1. product complex for the gas-phase ligand-exchange reaction WHCl5 + AlH3 → WH2Cl4 + AlH2Cl, multiplicity = 1: ωB97X-D3(BJ) Al-Cl distance (bond that the reaction forms) 2.25 Å, Al-Cl Mayer bond order (bond that the reaction forms) 0.72
2. germanium, phosphorus–antimony defect pair (P_Ge–Sb_Ge), at the measured lattice, charge 0, atom: Ge with 1 P at 2.34 Å and 3 Ge at 2.45 to 2.46 Å, 2.3 Å from the defect: r2SCAN ΔSCF (remark: such values missed their lab check; one k-point can split like atoms by about 0.3 eV) core-level Ge 2p binding-energy shift (relative to the perfect crystal) 0.11 eV, initial-state part of the Ge 2p shift (relative to the perfect crystal) 0.12 eV, final-state (screening) part of the Ge 2p shift (relative to the perfect crystal) -0.01 eV
3. dissociation of adsorbed SiH3N(CH3)2 into adsorbed SiH2N(CH3)2 and adsorbed H on Ni-terminated δ-Ni2Si(100), axes ordered b < a < c, at a CH2CHCH2 precoverage of 2.9 nm⁻², in-plane cell area 1.05 nm²: harmonic transition-state theory on rev-vdW-DF2 (remark: this method missed its lab check on clean surfaces' barriers; the layer rearranges into a higher form than its reference, and a lower one may exist; may be too fast, as any rise to the separated fragments isn't counted) log10 of the reaction probability per collision from the gas (300 °C, if the layer doesn't block it) 0.0
4. cubic ordered Ga0.25Al0.75P (space group P-43m), tin-for-aluminum substitution (Sn_Al), ordered phase of the alloy, optimal growth conditions for incorporation, chemical potentials of 0 eV (Sn) and -1.39 eV (Al) relative to their elemental references: r2SCAN with HSE06 band edges (remark: not checked against measurements) formation energy with Fermi level at valence band top (charge +1) -1.09 eV, formation energy with Fermi level at valence band top (charge -1) 3.96 eV, formation energy with Fermi level in mid gap 0.06 eV
5. hydroxylated monoclinic ZrO2(-111), with 4.5 bridging OH per nm², Hf atom (in C4H13HfN2O; bonded to 2 N and O, and to 2 O of the surface) of the adsorbed product of the step O-Hf(NMe2)3* + H2O → O-Hf(NMe2)2(OH)* + HNMe2 (earlier: Hf(NMe2)4 binds at O-H and loses NMe2 as HNMe2), coverage 0.75 per nm²: r2SCAN+rVV10 (remark: the product may have lower forms) shortest bond length Hf-N 2.06 Å, longest bond length Hf-N 2.16 Å, bond length Hf-O 2.09 Å, shortest bond length Hf-O (to the surface) 1.89 Å, longest bond length Hf-O (to the surface) 2.17 Å, height above the adsorbate-free surface's top heavy atom 1.1 Å
6. Si2Cl6* → SiCl2SiCl3* + Cl* step on Si-terminated TaSi2(10-12) at a CH3O precoverage of 6.5 nm⁻², in-plane cell area 1.53 nm²: harmonic transition-state theory on r2SCAN+rVV10//rev-vdW-DF2 (remark: the same calculation in rev-vdW-DF2 missed its lab check on clean surfaces' barriers; the surface itself rearranges; the barrier may be too low, as DFT didn't follow the whole path; may be too fast, as any rise to the separated fragments isn't counted) log10 of the forward rate constant in s⁻¹ (200 °C) -2.4, log10 of the forward rate constant in s⁻¹ (300 °C) 0.4, log10 of the forward rate constant in s⁻¹ (400 °C) 2.3, log10 of the reaction probability per collision from the gas (300 °C, if the layer doesn't block it) -13.4
7. amorphous indium gallium zinc oxide with an atomic ratio of In:Ga:Zn = 1:3:2, O atom (bonded to 2 Ga and 1 Zn; 2.92 Å from the defect) at interstitial H (charge +1; as a hydroxyl; nearest metals Ga at 2.4 Å, Zn at 2.6 Å, Ga at 2.7 Å, Ga at 2.9 Å and Zn at 3.0 Å): r2SCAN (remark: not checked against measurements; a learned potential made the glass; without the cell's charged background, about 0.2 eV higher per unit of positive charge; with the core hole its sign may differ) initial-state O 1s binding-energy shift (relative to its element's mean in the defect-free film) 0.00 eV, initial-state O 1s binding-energy shift (relative to the same atom without the defect) 0.02 eV
8. luzonite Ga0.75Al0.25As (space group P-43m), ruthenium interstitial (Ru_i), alloy with an ordered atomic arrangement: DD-RSH-CAM (remark: a lower state may be missing; this method missed its lab check on levels) zero phonon line (electron capture at charge +1) 1.26 eV, relaxation energy (electron capture at charge +1) 0.19 eV, mean phonon energy (electron capture at charge +1) 24 meV, lower bound on the Huang Rhys factor (electron capture at charge +1) 8.2, classical barrier to nonradiative capture (electron capture at charge +1) 1.46 eV, emission peak if radiative (electron capture at charge +1) 1.07 eV
9. N loss from adsorbed N2O to give NO* and N* on Ir(111) after preadsorption of 1.9 C5H5 per nm², in-plane cell area 1.61 nm²: harmonic transition-state theory on optB88-vdW//rev-vdW-DF2 (remark: the same calculation in rev-vdW-DF2 missed its lab check on clean surfaces' barriers; the layer has a lower arrangement that the search missed; the barrier may be too high, as the path starts above the reactants' lowest state; counts from the reactant's rearranged layer; the top may be too high, as its layer is in a higher form than the reactant's) log10 of the backward rate constant in s⁻¹ (300 °C, per site at unit coverages) -1.2, log10 of the reaction probability per collision from the gas (300 °C, if the layer doesn't block it) -1.7
10. AlI on the Al-terminated (10-11) surface of Ni2Al3: rev-vdW-DF2 shortest bond from adsorbate Al to surface Al 2.66 Å, Al-I bond length within the adsorbate 2.54 Å
11. MgO (space group Fm-3m), Ag on Mg's site, charge 0, spin 1/2, about D4h symmetry, nucleus: Ag with 6 O at 2.14 to 2.26 Å, part of the defect and with the most spin: HSE06 (remark: transition-metal guests' couplings missed their lab check; the orbital term is left out, and may be large) isotropic ¹⁰⁷Ag hyperfine coupling a 96.9 MHz, axial ¹⁰⁷Ag hyperfine coupling b (A∥ = a + 2b) -36.1 MHz
12. α-aluminum(III) oxide (space group R-3c), rhodium interstitial (Rh_i), charge state +1, total spin 1, approximate point group S6: r2SCAN on HSE06 geometries net spin on all the Al atoms -0.02 electrons, net spin on all the O atoms 0.54 electrons, net spin on all the Rh atoms 1.48 electrons